Calculated properties

optB88-vdW predicts that an aluminum dopant on a zinc site (Al$_{Zn}$) in cubic Sr$_4$Zn (space group Pm$\bar{3}$m) (1 in every 8 substituted) has a density of states within about 0.4 eV of the Fermi energy of 1.260 states/eV per atom.

DFT-r2SCAN predicts that the (100) surface of GaAlP2 (space group C2/m) (6.4 Å film) has a surface energy γ of 0.74 J/m2.

MACE-MPA-0 (machine-learned potential) gives Cl substituting for Se (site 2 of 5) in Cd7ZnSe5Te3 (space group Pm) (1 in 10) a ΔE$_{sub}$ of -0.13 eV.

rVV10 predicts that N substituting for Se (site 2 of 3) in TiMo3S5Se3 (space group Cm) (1 in 6) has a density of states within about 0.4 eV of the Fermi energy of 0.410 states/eV per atom.

DFT-r2SCAN gives a neutral magnesium antisite on the scandium site (Mg$_{Sc}$) in orthorhombic MgScZr$_2$ (space group Pmm2) (supercell of 32 atoms) an average displacement of first-nearest-neighbor atoms away from the defect site of -0.008 Å and a maximum host-atom displacement of 0.076 Å.

r²SCAN+rVV10 gives a neutral Al vacancy (site 2 of 2) in Co2NiCuAl4 (space group Amm2) (32-atom cell) a density of states within about 0.4 eV of the Fermi energy of 0.528 states/eV per atom.

N12 predicts that triclinic PdCoNiSn$_4$ (space group P1) has a density of states within about 0.4 eV of the Fermi energy of 0.536 states/eV per atom.

DFT-r2SCAN predicts that a neutral vacant lanthanum site (Va$_{La}$) in tetragonal La$_2$Sc$_2$Bi$_2$P (space group I4/mmm) (supercell of 35 atoms) has a density of states within about 0.4 eV of the Fermi energy of 0.757 states/eV per atom.

rVV10 gives InGa3Se3S (space group Pm) an electron effective mass m* of 0.07 m₀.

DFT-PBEsol predicts that the (100) surface of tetragonal ordered In$_{0.5}$Ga$_{0.5}$As (space group P$\bar{4}$m2) (18.7 Å thick layer) has a surface energy γ of 0.59 J/m2.

DFT-r2SCAN gives tetragonal AgCu$_2$Ga$_2$ (space group P4/mbm) a density of states within about 0.4 eV of the Fermi energy of 0.192 states/eV per atom.

DFT-r2SCAN gives rhombohedral LiW$_{15}$ (space group R$\bar{3}$m) (dopants far apart) a d$_{min}$(Li–Li) of 5.237 Å.

DFT-r2SCAN gives orthorhombic KBa$_2$BiO$_5$ (space group Immm) a mean atomic volume of 18.8 Å3/atom.

HSEsol gives the (10-10) surface of LaC8 (space group P6/mmm) (8.6 Å film) a density of states within about 0.2 eV of the Fermi energy of 0.212 states/eV per atom.

mBJ gives triclinic MgAl$_2$S$_2$Se$_2$ (space group P1) an electron effective mass m* of 0.38 m₀.

r²SCAN+SOC predicts that a neutral silicon antisite on the tin site (Si$_{Sn}$) in orthorhombic ordered Si$_{0.5}$Ge$_{0.375}$Sn$_{0.125}$ (space group Amm2) (supercell of 32 atoms) has a theoretical largest spacing between adjacent energy levels near the Fermi level of 0.303 eV and a theoretical HOMO-LUMO energy gap ΔE$_{HL}$ of 0.303 eV.